With DFT-HSE06, we obtain for a Vac_Zn-Ag_Zn pair in ZnO (zinc(II) oxide) (lowest-energy configuration for each charge state) (remark: not checked against measurements) a (−2/−1) CTL above the VBM of 1.21 eV, a rate of change with pressure of ET − EV for the (-1/-2) level of 25 meV/GPa and a pressure dependence of the (-1/-2) level depth below EC, d(EC − ET)/dP of -8 meV/GPa.